First-principles data

Task: estimate the r2SCAN meta-GGA result for an O atom (bonded to 1 In, 1 Ga and 1 Zn; 3.54 Å from the defect) at interstitial H (charge -1; as a hydroxyl; nearest metals Ga at 2.3 Å, In at 2.6 Å, Zn at 3.0 Å, Ga at 3.1 Å and In at 3.1 Å) in low-density a-InGaZnO4 (ρ = 4.75 g/cm³) (remark: such values missed their lab check; a learned potential made the glass; metals trap two of the electrons, and in HSE06 such forms are almost never as stable as charge +1).
Answer: C_Q (e²qQ/h) of ¹⁷O 4.79 MHz and EFG asymmetry parameter η 0.56